Simulation summary

| formula | case | method | remark | result |
|---|---|---|---|---|
| bare Mo(110) | reaction benzotriazole → C6H4N3* + H* (by N-H scission), 1.12 nm² cell | RPBE//r²SCAN+rVV10 | not checked against measurements | reaction energy (from the separated reactants to the adsorbed products, with the surface annealed) -2.05 eV |
| the reaction BN(C(CH3)(NCH3))(CH3)* → Me-amd* + B* on Ru(10-11) | Me-amd: N,N'-dimethylacetamidinate | optB88-vdW//rev-vdW-DF2 | not checked against measurements | reaction energy (each species adsorbed separately) 0.07 eV |